crystal & symmetry & theory & second-order elastic constant C$_{11}$ [GPa] & second-order elastic constant C$_{12}$ [GPa] & second-order elastic constant C$_{13}$ [GPa] & second-order elastic constant C$_{33}$ [GPa] & second-order elastic constant C$_{44}$ [GPa] & second-order elastic constant C$_{66}$ [GPa] \\
\hline
Ag$_2$MgGeO$_4$ & #82 & r2SCAN meta-GGA & 124 & 112 & 93.1 & 109 & 7.4 & 33.1 \\